DFT results

According to PBEsol, Zn<sub>4</sub>SiS<sub>6</sub> (Cc, no. 9) has a volume of 19.2 Å³ per atom.
According to SevenNet-0 (machine-learned potential), β-Ge3N4 (P63/m) has a volume of 12.7 Å³ per atom.